Simulation summary

amorphous InGaZnO4 of low density (5.53 g/cm³), In atom (with a share of the trapped electrons; neighbours O at 2.06 and 2.14 Å; nearest metal Zn at 2.56 Å; 2.48 Å from the defect) at an O vacancy holding one H (charge -1; as H on metal; the missing O was bonded to 2 In and 1 Ga; nearest metals Ga at 2.0 Å, In at 2.6 Å, In at 2.9 Å, Ga at 2.9 Å and Zn at 3.3 Å) / r2SCAN (remark: such values missed their lab check, which had only other elements; a learned potential made the glass; metals trap two of the electrons, and in HSE06 such forms are almost never as stable as charge +1) / QCC C_Q for In-115 -566 MHz / asymmetry parameter η of the electric field gradient tensor 0.86